Within r2SCAN, Sc₂Co₂Sn₂C [C2/m, #12] is found to have a magnitude of the Co spin magnetic moment with spin-orbit coupling of 0.75 μ_B.

Within r2SCAN+U+rVV10, cubic TlMnCl₃ is found to have a magnitude of the Mn spin magnetic moment with spin-orbit coupling of 4.42 μ_B.

Within r2SCAN, EuIrSn₂ [Cmcm, #63] is found to have a magnitude of the Eu spin magnetic moment with spin-orbit coupling of 6.72 μ_B.

Within r2SCAN, WCrP₂ [Pmc2₁, #26] is found to have a magnitude of the Cr spin magnetic moment with spin-orbit coupling of 1.84 μ_B.

Within r2SCAN+U, WP₄O₁₂ [C2/c, #15] is found to have a magnitude of the W spin magnetic moment with spin-orbit coupling of 0.94 μ_B.

Cs₂Zn₂PuTe₄ [C2/m, #12] was studied in r2SCAN+rVV10, where its magnitude of the Pu spin magnetic moment with spin-orbit coupling equals 5.14 μ_B and its net spin magnetisation including spin-orbit coupling equals 5.52 μB per formula unit.

PbUBr₆ [C2/c, #15] was studied in r2SCAN+rVV10, where its magnitude of the U spin magnetic moment with spin-orbit coupling equals 1.82 μ_B and its net spin magnetisation including spin-orbit coupling equals 1.90 μB per formula unit.

Ti₂AgSn [P4/mmm, #123] was studied in r2SCAN, where its magnitude of the Ti spin magnetic moment with spin-orbit coupling equals 1.04 μ_B.

Within r2SCAN+U, LaBi₃Mn₄O₁₂ [Pm, #6] is found to have a magnitude of the Mn spin magnetic moment with spin-orbit coupling of 3.38 μ_B and a net spin magnetisation including spin-orbit coupling of 15.98 μB per formula unit.

SrCuVTe₃ [P2₁/m, #11] was studied in r2SCAN+rVV10, where its magnitude of the V spin magnetic moment with spin-orbit coupling equals 2.27 μ_B and its net spin magnetisation including spin-orbit coupling equals 2.16 μB per formula unit.

NaCeSn₂Br₈ [P2/m, #10] was studied in r2SCAN+U, where its magnitude of the Ce spin magnetic moment with spin-orbit coupling equals 1.00 μ_B and its net spin magnetisation including spin-orbit coupling equals 0.99 μB per formula unit.

Within r2SCAN, Eu₄CmS₅ [I4/mmm, #139] is found to have a magnitude of the Eu spin magnetic moment with spin-orbit coupling of 6.73 μ_B, a magnitude of the Cm spin magnetic moment with spin-orbit coupling of 6.51 μ_B and a net spin magnetisation including spin-orbit coupling of 21.01 μB per formula unit.

CmVS₃ [Pnma, #62] was studied in r2SCAN, where its magnitude of the Cm spin magnetic moment with spin-orbit coupling equals 6.57 μ_B, its magnitude of the V spin magnetic moment with spin-orbit coupling equals 1.64 μ_B and its net spin magnetisation including spin-orbit coupling equals 4.83 μB per formula unit.

Within r2SCAN+U, CoPtF6 [P-31c] is found to have a magnitude of the Co spin magnetic moment with spin-orbit coupling of 2.64 μ_B and a net spin magnetisation including spin-orbit coupling of 2.99 μB per formula unit.

LiCrW2O8 [C2/c] was studied in r2SCAN+U, where its magnitude of the Cr spin magnetic moment with spin-orbit coupling equals 2.40 μ_B.

TaCr₂Pt₈ [Immm, #71] was studied in r2SCAN, where its magnitude of the Cr spin magnetic moment with spin-orbit coupling equals 2.99 μ_B.